Task: estimate the r2SCAN meta-GGA result for Al2 Lu1 O6 Sc1 (I-42m).
Answer: electron effective mass 1.19 m0

Q: What does DFT (PBEsol) give for a free-standing 2D crystal of Hf2 S2 Se4 Zr1 (uniaxial strain ε_yy = +0.75%, y in-plane and ⊥ shortest lattice vector) (remark: doubtful)?
A: The electron effective mass is 0.35 m0.

Task: estimate the DFT (PBEsol) result for Br1 Cs3 I2 (C2/m) (at a pressure of 6 GPa).
Answer: electron effective mass 0.42 m0

Q: What does vdW-DF-C09 give for Pb4 Se4 Sn1 Te1 (R3m) (remark: doubtful)?
A: The electron effective mass is 0.12 m0.

Task: estimate the DFT (PBE) result for Hf3ZrO8 (I-42m) (on the lattice of Hf3TiO8).
Answer: electron effective mass 0.90 m0

Q: What does mBJ give for Al1 Bi2 O6 Sc1 (P4/mmm)?
A: The electron effective mass is 0.23 m0.

Task: estimate the DFT (PBEsol) result for InSc5N6 (P-6m2).
Answer: electron effective mass 0.58 m0

In the lab, SnO2 (P42/mnm) shows an electron mass of 0.3 m_e (density-of-states).
Task: estimate the DFT (PBE) result for rutile SnO2.
Answer: electron effective mass 0.17 m0

Task: estimate the r2SCAN+rVV10 result for orthorhombic SiSe2.
Answer: electron effective mass 0.65 m0

Task: estimate the r2SCAN meta-GGA result for hexagonal BN (ε_biax = -2% in the (0001) plane).
Answer: electron effective mass 0.55 m0

Q: What does r2SCAN meta-GGA give for Al3 Cu1 O8 Sc2 (P1)?
A: The electron effective mass is 0.58 m0.

Q: What does DFT (PBEsol) give for Ag1 Cl3 Li2 (Immm) (ε_biax = +2.4% in the (100) plane)?
A: The electron effective mass is 0.43 m0.